Q: What does evGW@r2SCAN give for Cd3ZnSe4 (space group P-43m, #215)?
A: The theoretical band gap is 1.83 eV.